According to HSE06 ΔSCF on r2SCAN+rVV10 geometries, an F atom (bonded to S, and to Hf of the surface) of intact adsorbed SF6 on bare, unpassivated (001) surface of the monoclinic polymorph of HfO$_{2}$ (θ = 0.95 nm⁻²) (remark: its lab check passed, but had no case like this; the surface is metastable, as it has a lower form) has a binding energy E$_{b}$ of the fluorine 1s level with respect to the vacuum level of the surface without adsorbates (calibrated to one measured line) of 694.34 eV.